Calculated properties

AlSr₂O₃H (I4mm, tetragonal), (110)-plane biaxial strain: +3%, cell clamped out of plane by DFT (PBEsol) -> average in-plane stress (tensile positive) 6.460 GPa
Y2IrNi3 (R-3m) by r2SCAN meta-GGA -> N(E) within ~0.2 eV of EF 0.892 states/eV per atom, mean ρ0 × λ over crystal directions 10.90 10⁻¹⁶ Ω m², basal-plane ρλ 10.94 10⁻¹⁶ Ω m², ρλ along the c-axis 10.81 10⁻¹⁶ Ω m²
Al₂In₂Sc₃N₇ (R-3m, rhombohedral) by HSE06 hybrid DFT -> lattice parameter a 3.119 Å, lattice constant c 53.59 Å, ρ 5.698 g/cc, nearest-neighbor distance averaged over all atoms 2.186 Å
Cs2LiAg3F6 (C2), on the lattice of Cs2Na3LiF6 by r2SCAN+D4 -> orientationally averaged electronic relative permittivity εr,∞ 2.929, directionally averaged long-wavelength refractive index 1.711
CoNiS₂ (P-4m2, tetragonal), +1.5% axial strain along [100] at fixed cross-section by mBEEF -> net spin moment 0.08 μB per atom
CsRb3O4 (C2) by DFT-LDA -> enthalpy of mixing ΔH_mix from the Cmce end members CsO and RbO -1.230 meV atom⁻¹
HgPb₃Se₄ (P4/mmm, tetragonal) by HISS -> volume per atom 27.8 Å³ per atom
SrBa₅Te₂Se₄ (C2/m, monoclinic) by HSE06 hybrid DFT -> theoretical bandgap energy 2.44 eV